Computed values

With r2SCAN+rVV10, we obtain for the (112) surface of (CO2)(SO2F2) in Cmm2 a surface energy of 0.11 J/m².
With r2SCAN, we obtain for Ta$_2$Au$_2$C in No. 164 a formation energy of -0.40 eV per atom.
With r2SCAN, we obtain for HfB$_2$O$_5$ in No. 14 a volume of 8.5 Å³ per atom.
Calculations on Ca$_4$SnSe$_2$S$_3$ in No. 129 with r2SCAN yield a volume of 24.7 Å³ per atom.